Simulation summary

r2SCAN ΔSCF on r2SCAN+rVV10 geometries predicts that a Ru atom (bonded to 8 C, and to 3 Ru of the surface) of intact adsorbed (benzene)(1,3-cyclohexadiene)ruthenium on clean Ru(0001) (at a coverage of 0.99/nm²) (remark: not checked against measurements; partly dissociated, with a bond stretched by over 18%; at best metastable, as a reacted form is lower; less sure for a transition metal in a compound) has a core-level Ru 3d5/2 binding-energy shift (relative to Ru bonded to 10 C in gaseous Ru(C6H6)(chd), after adding the adsorbate-free surface's work function) of -0.26 eV, an initial-state part of the Ru 3d5/2 shift (relative to Ru bonded to 10 C in gaseous Ru(C6H6)(chd), after adding the adsorbate-free surface's work function) of 2.23 eV and a final-state (screening) part of the Ru 3d5/2 shift (relative to Ru bonded to 10 C in gaseous Ru(C6H6)(chd), after adding the adsorbate-free surface's work function) of -2.49 eV. HISS + transition-state theory with r2SCAN prefactors gives interstitial H in amorphous In-Zn oxide (In:Zn = 1:5) (mean over sites) (remark: a learned potential made the glass; not checked against measurements; only 9 of 24 sites gave a value; a larger cell would probably lower r2SCAN's barrier at most sites) a log10(k/s⁻¹) for the lowest-barrier M–H → hydroxyl conversion at 100 °C, q = -1 of -3.5, a log10(k/s⁻¹) for the lowest-barrier M–H → hydroxyl conversion at 250 °C, q = -1 of 1.2 and a log10(k/s⁻¹) for the lowest-barrier M–H → hydroxyl conversion at 400 °C, q = -1 of 3.9. HSE06-D3(BJ)//r2SCAN+rVV10 gives the reaction Al* + 3 F* + 3 H(Me2amd)(g) → Al vacancy + Al(Me2amd)3(g) + 3 HF(g) (Me2amd = N,N'-dimethylacetamidinate) at a top Al atom (originally bonded to 2 O and 2 F) on a-Al2O3 with 7.2 F/nm² (1.11 nm² surface cell) (remark: r2SCAN+rVV10 missed its lab check on which materials etch; one patch of a glass that a learned potential made; the surface is metastable, as it has a lower form) a ΔE_overall per atom removed of 3.94 eV. DFT-r2SCAN gives wurtzite AlN with O on 12.5% of the anion sites and compensating vacancies on 4.17% of the cation sites (stress-free, Al46N42O6 cell, single domain) (remark: not checked against measurements) a piezoelectric tensor component e33 of 1.40 C m⁻², a piezoelectric tensor component e31 of -0.68 C m⁻², a piezoelectric tensor component e15 of -0.30 C m⁻² and an e31,f of -1.09 C m⁻². DFT-r2SCAN gives O interstitial in 1:4:1 (In:Ga:Zn) amorphous In-Ga-Zn oxide (site hosting a peroxo group at defect charge 0, one O having Ga neighbors at 1.92 and 1.95 Å, its partner Ga at 2.03 Å and Zn at 2.06 Å) (remark: a learned potential made the glass; not checked against measurements, and a related check on crystals missed; the RPA puts such levels lower in energy; one site in one model) a transition level ε(0/2−) measured down from the CBM of 0.78 eV. r2SCAN on r2SCAN+rVV10 geometries predicts that a surface Si atom (bonded to 3 N, and to N of the adsorbate; 0.3 Å below the adsorbate-free surface's top heavy atom) beside intact adsorbed pyridine on clean β-Si3N4(0001) surface (at a coverage of 0.67/nm²) (remark: the surface is metastable, as it has a lower form) has a ground-state q_Bader(Si) of 3.04 e and a Bader charge of Si with the core hole (hole charge included) of 2.93 e. DFT-PBEsol predicts that orthorhombic Li4Sr3Sb4 (space group Immm) (r2SCAN-relaxed structure, a < b < c) (remark: without dispersion, so weakly bound layers or chains may lie too far apart) has a G/A (ballistic) across (001) of 0.0344 ×10¹⁵ S/m², a G/A (ballistic) across (100) of 0.0791 ×10¹⁵ S/m², a G/A (ballistic) across (010) of 0.119 ×10¹⁵ S/m², a G/A (ballistic) across (110) of 0.0983 ×10¹⁵ S/m², a G/A (ballistic) across (101) of 0.0772 ×10¹⁵ S/m² and a G/A (ballistic) across (011) of 0.109 ×10¹⁵ S/m². CCSD(T)//ωB97X-D3(BJ) gives the gas-phase dissociative ionization e⁻ + ZnMe(SiH3) → ZnMe⁺ + SiH3 + 2 e⁻ (remark: not checked against measurements) an Eth (thermochemical, 0 K) of 10.26 eV. r2SCAN-D4//ωB97X-D3(BJ) predicts that the gas-phase ion-pair formation e⁻ + InMe2(SMe) → InMe(SMe)⁺ + CH3⁻ + e⁻ (remark: not checked against measurements) has an Eth (thermochemical, 0 K) of 8.91 eV. transition-state theory on RPBE gives one adsorbed silver atom at a step with a triangular microfacet (B type) on the (0001) surface of cobalt (remark: the same calculation in r2SCAN+rVV10 missed its lab check on barriers) a periphery-diffusion hopping rate per path along the foot of the step at 25 °C of 1.4e+08 s⁻¹, a periphery-diffusion hopping rate per path along the foot of the step at 100 °C of 8.8e+08 s⁻¹, a periphery-diffusion hopping rate per path along the foot of the step at 250 °C of 7.2e+09 s⁻¹ and a periphery-diffusion hopping rate per path along the foot of the step at 400 °C of 2.3e+10 s⁻¹. optB88-vdW//rev-vdW-DF2 gives MoO2Cl2* + Si* -> MoO2Cl* + SiCl* on Mo (111) (remark: the same calculation in rev-vdW-DF2 missed its lab check; the top lies below the separated reactants or products) a transition-state energy relative to the separately adsorbed reactants of 0.45 eV. HISS + transition-state theory with a kT/h prefactor gives a Si dangling bond (backed by two Si and one O) near the interface of SiO2 on Si(001) (1.2 Å into the Si from interface 1, total charge 0, reaction: Si• + H2O → Si-OH + H) (remark: one path at one site in one model; the released atom ends up bonded, not free; an end point may not be fully relaxed; more than one step, with one saddle converged; not checked against measurements) a decadic logarithm of the ZPVE-corrected rate constant of the reverse reaction in s⁻¹ at 125 °C of -3.3 and a decadic logarithm of the ZPVE-corrected rate constant of the reverse reaction in s⁻¹ at 400 °C of 3.6. DFT-r2SCAN gives an O atom (bonded to 1 In and 2 Ga at 1.88 to 2.10 Å) in low-density a-InGaZnO4 model with ρ = 5.24 g·cm⁻³ (quenched structure 5, no defects) (remark: such values missed their lab check; a learned potential made the glass) a ¹⁷O quadrupole coupling C_Q (eQV_zz/h) of 3.04 MHz and a η (EFG) of 0.47. B2GP-PLYP-D3(BJ)//ωB97X-D3(BJ) predicts that gaseous Zn(CH2Ph)Cl (name: (benzyl)chlorozinc) (remark: not checked against measurements) has an adiabatic ionization energy of 8.24 eV, an adiabatic electron affinity (EA_a) of 0.52 eV and a VDE of the anion of 1.55 eV. DFT-HSE06 predicts that Ni adatom on freestanding monolayer 1T-HfS2 (remark: a hybrid suits the metal reservoir poorly; not checked against measurements) has a formation enthalpy of the neutral defect with respect to fcc Ni of 0.45 eV. optB86b-vdW predicts that a vertical stack of GaSe-type monolayer AlTe (top) and polar monolayer α-In2Se3 (bottom) (1×1 on 1×1 cells, the polar layer strained to fit, as the polar layer's dipole switches from away from GaSe-type AlTe to toward it) (remark: not checked against measurements) has a change in areal energy density of 1.72 meV Å⁻², a variation of the out-of-plane electrostatic potential step Δφ (upper vacuum minus lower vacuum) of 2.036 V and a change in the mean electrostatic potential at GaSe-type AlTe's atoms relative to the polar layer's of 0.924 V.